Compound  Space group  System  Method  Result
HfTiSe4  -  2D sheet, uniaxially strained by +4% along a shortest lattice vector  DFT (PBE)  unit cell dimension a 3.809 Å; b 6.292 Å; average nearest-neighbor distance ⟨dNN⟩ 2.607 Å; thickness between the outermost atoms 3.115 Å; shortest center-to-vertex distance in the Hf coordination polyhedron 2.656 Å; distance from Hf to its farthest first-shell neighbor 2.690 Å
tetragonal BaSrHf2O6  P4/mmm  +1% equibiaxial strain in (001)  DFT (PBE)  unit cell dimension a 4.207 Å; c-axis lattice parameter 8.293 Å; density 7.669 g/cm³; average nearest-neighbor distance ⟨dNN⟩ 2.255 Å; shortest center-to-vertex distance in the Ba coordination polyhedron 2.975 Å; distance from Ba to its farthest first-shell neighbor 2.987 Å
monoclinic CaGa4O7  C2/c  -1% equibiaxial strain in (001)  DFT (PBE)  unit cell dimension a 13.14 Å; b 9.130 Å; c-axis lattice parameter 5.715 Å; density 4.303 g/cm³; average nearest-neighbor distance ⟨dNN⟩ 1.884 Å; shortest center-to-vertex distance in the Ca coordination polyhedron 2.302 Å
MgScGaO4  R3m  +1.5% uniaxial strain along [0001]  DFT (PBE)  unit cell dimension a 3.316 Å; c-axis lattice parameter 25.68 Å; density 4.136 g/cm³; average nearest-neighbor distance ⟨dNN⟩ 1.994 Å; shortest center-to-vertex distance in the Mg coordination polyhedron 1.983 Å; distance from Mg to its farthest first-shell neighbor 2.022 Å